DFT results

crystal & case & functional & remark & result \\
\hline
amorphous InGaZnO4 of low density (5.53 g/cm³) & In atom (bonded to 6 O at 2.11 to 2.25 Å), defect-free, quenched sample 7 & HSE06 on r²SCAN geometries & such values missed their lab check, which had only other elements; a learned potential made the glass & ¹¹⁵In quadrupolar coupling constant C_Q -119 MHz \\
hydroxylated α-cristobalite SiO$_2$(101) (single silanols, 4.9 OH/nm²) & Hf atom (in Cl3GeH2HfO3; bonded to O and 3 Cl, and to O of the surface) of the adsorbed product of the step Ge-O-H* + HfCl4 → Ge-O-HfCl3* + HCl (earlier: GeCl4 binds at O-H and loses Cl as HCl, then H2O replaces the grafted group's Cl with OH, releasing HCl (three times)), θ = 0.61 nm⁻² & r²SCAN ΔSCF on r²SCAN+rVV10 geometries & its lab check passed, but had no case like this; its calibration, in a metal, may not carry over; the product may have lower forms; less sure for a transition metal in a compound & Hf 4f7/2 binding energy (referenced to the vacuum level of the adsorbate-free surface, calibrated to one measured line) 23.11 eV \\